DFT results

At the HSE06 level, Pd adsorbed on free-standing monolayer 1T-ZrS2 shows a most stable charge with Fermi level in mid gap of 0.00 e, a highest stable charge of 1 e and a lowest stable charge of 0.00 e.
At the rev-vdW-DF2 level, F_ad on the Se-terminated surface of free-standing monolayer WSSe (Janus 2H) shows a most stable charge with Fermi level in mid gap of -1 e.
According to dielectric-dependent range-separated hybrid r²SCAN, Sb_Bi in free-standing monolayer BiOCl (remark: a charge is only barely stable) has a most stable charge with Fermi level in mid gap of 0.00 e, a highest stable charge of 2 e and a lowest stable charge of -2 e.
According to dielectric-dependent range-separated hybrid r²SCAN, an Ta-for-Hf substitution with an adjacent S vacancy in isolated monolayer 1T-HfS2 (remark: a further charge may be stable) has a most stable charge with Fermi level in mid gap of 2 e, a highest stable charge of 2 e and a lowest stable charge of -1 e.